Calculated properties

HSE06 on r2SCAN geometries gives an In atom (bonded to 5 O; 3.81 Å from the defect) at interstitial H (charge -1; as H on metal; nearest metals In at 1.9 Å, In at 2.0 Å, In at 3.6 Å, In at 3.7 Å and In at 3.7 Å) in low-density amorphous InGaZnO4 (5.53 g/cm³) (remark: such values missed their lab check, which had only other elements; a learned potential made the glass; usually not the lowest form at this charge) a quadrupole coupling constant C_Q of ¹¹⁵In of 158 MHz.